PBEsol predicts that PtHgO2 (space group P21/c) (-1% uniaxial strain along [010]) has an energy relative to the unstrained cell of 0.214 meV/atom and a uniaxial stress, positive in tension of -0.355 GPa.
rigid-ion Morse (force field) gives Ba2ZrTiO6 (space group P4/mmm) (-2% uniaxial strain along [001]) an energy relative to the unstrained cell of 4.698 meV/atom and a uniaxial stress, positive in tension of -5.631 GPa.